First-principles data

tetragonal La2Sc2As2O (space group I4/mmm) by DFT (r2SCAN) -> avg. Bader vol. (La) 26.0 Å^3, avg. Bader vol. (Sc) 11.1 Å^3, avg. Bader vol. (As) 31.0 Å^3, avg. Bader vol. (O) 12.3 Å^3
rhombohedral Ir3Cu2 (space group R-3m) by DFT (r2SCAN) -> avg. Bader vol. (Ir) 15.2 Å^3, avg. Bader vol. (Cu) 10.6 Å^3